Calculated properties

* sodium antimonide NaSb (P4/mmm, tetragonal), in the unit cell of NaPb: PBEsol bulk modulus 25 GPa
* Y-Au-In compound YAu4In (F-43m, cubic): PET-OMat-S (machine-learned potential) bulk modulus 104 GPa